HSE gives a single O<sub>2</sub> molecule in an interstitial position in amorphous 5:1 In-Zn oxide (at a site beside a void where it rests at charge 0 as a triplet O2 molecule, with O bonded to In at 2.37 Å, In at 2.44 Å, and O bonded to no metal) (remark: a learned potential made the glass; not checked against measurements, and a related check on crystals missed; one site in one model; includes a lasting rearrangement of the glass) an effective U parameter (correlation energy) of 0.63 eV.
HISS gives interstitial H near the interface of amorphous HfO2 on amorphous Al2O3 (1.4 Å into the amorphous Al2O3 from interface 2, bonded to 1 O at charge +1, bonded to 2 Hf at charge -1) (remark: one site in one model; the H stays a proton, with its electrons on the stack's own atoms; not converged with the cell's size; its depth differs with its charge; the same calculation in HSE06 missed its lab check) a Hubbard U of the defect level, U_eff, with q = 0 as the middle charge state of -2.76 eV.
HSE06 (relaxed in HSE06) predicts that nitrogen substituting for oxygen in amorphous indium gallium oxide with In:Ga = 1:5 (O site, d(Ga–O) = 1.87, 1.94 Å and d(In–O) = 2.16 Å in the defect-free cell) (remark: a learned potential made the glass; not checked against measurements, and a related check on crystals missed; one site in one model; includes a lasting rearrangement of the glass) has an effective U parameter (correlation energy) of -0.40 eV.
r²SCAN gives interstitial O near the interface of amorphous HfO2 on amorphous InGaZn4O7 (7.1 Å into the amorphous InGaZn4O7 from interface 1, bonded to 1 In + 1 O + 1 Zn at charge 0, bonded to 1 Ga + 1 In + 1 Zn at charge -2) (remark: one site in one model; the defect moves or rebonds away from this site; not converged with the cell's size; the same calculation in HSE06 missed its lab check) a Hubbard U of the defect level, U_eff, with q = -1 as the middle charge state of -0.40 eV.
HSE gives a peroxide center from intrinsic hole trapping (q = +2) in amorphous indium-gallium-zinc oxide with a metal atom ratio of 5:1:6 (location: within a few Å of O (VBM site), original bonds: Zn 1.96 Å, Zn 1.98 Å, Zn 2.00 Å, In 2.15 Å) (remark: a learned potential made the glass; not checked against measurements, and a related check on crystals missed; a single hole may be bound too weakly; one site in one model; includes a lasting rearrangement of the glass; a lower form of another sort isn't counted) an effective U parameter (correlation energy) of -1.22 eV.
HISS gives O_i in amorphous InGaZnO<sub>4</sub> generated with a cooling rate of 270 K/ps (at a site where it rests at charge 0 as a peroxide ion, with O bonded to Ga at 2.10 Å, In at 2.19 Å, Ga at 2.28 Å, and O bonded to In at 2.22 Å, In at 2.24 Å) (remark: a learned potential made the glass; not checked against measurements, and a related check on crystals missed; a single hole may be bound too weakly; one site in one model; includes a lasting rearrangement of the glass) an effective U parameter (correlation energy) of -0.54 eV.
HISS predicts that molecular O<sub>2</sub> trapped interstitially in an amorphous In/Ga/Zn oxide, In:Ga:Zn = 1:1:2 (next to a void, where at charge 0 it settles as molecular O<sub>2</sub> in the triplet state, both O atoms lacking bonds to metal cations) (remark: a learned potential made the glass; not checked against measurements, and a related check on crystals missed; one site in one model; includes a lasting rearrangement of the glass) has an effective U parameter (correlation energy) of -0.60 eV.
HISS predicts that a single N-for-O substitution in an amorphous oxide with cation composition In:Ga:Zn = 1:2:1 (oxygen position formerly bound to two gallium atoms at 1.84 and 1.93 Å, indium at 2.10 Å and zinc at 2.30 Å) (remark: a learned potential made the glass; not checked against measurements, and a related check on crystals missed; a single hole may be bound too weakly; one site in one model) has an effective U parameter (correlation energy) of -1.14 eV.
r²SCAN gives an O vacancy near the interface of Al2O3 on Al0.25Ga0.75N(0001) (3.2 Å into the amorphous Al2O3 from interface 2, the N face, (000-1), of Al0.25Ga0.75N against Al2O3, at a site bonded to 3 Al) (remark: one site in one model; includes a wider rearrangement of the stack; not converged with the cell's size; a lower structure may be missing; the same calculation in HSE06 missed its lab check) a Hubbard U of the defect level, U_eff, with q = +1 as the middle charge state of 0.75 eV.
HISS gives amorphous Ga<sub>2</sub>O<sub>3</sub> containing one interstitial O<sub>2</sub> molecule (next to a void, where at charge 0 it settles as molecular O<sub>2</sub> in the triplet state, both O atoms lacking bonds to metal cations) (remark: a learned potential made the glass; not checked against measurements, and a related check on crystals missed; one site in one model) an effective U parameter (correlation energy) of 0.33 eV.
HSE gives nitrogen substituting for oxygen in amorphous indium zinc oxide with In:Zn = 2:1 (O site originally coordinated by four In atoms at 2.10, 2.18, 2.26 and 2.26 Å) (remark: a learned potential made the glass; not checked against measurements, and a related check on crystals missed; a single hole may be bound too weakly; one site in one model) an effective U parameter (correlation energy) of -0.66 eV.
TASK gives an N vacancy near the interface of SiO<sub>2</sub> on Si<sub>3</sub>N<sub>4</sub> (z = 3.1 Å into a-Si<sub>3</sub>N<sub>4</sub> (z = 0 at interface 1), bonding neighbors: 3 Si) (remark: one site in one model; the same calculation in HSE06 missed its lab check) a Hubbard U of the defect level, U_eff, with q = +2 as the middle charge state of -0.50 eV, a Hubbard U of the defect level, U_eff, with q = +1 as the middle charge state of 1.84 eV and a Hubbard U of the defect level, U_eff, with q = 0 as the middle charge state of 0.92 eV.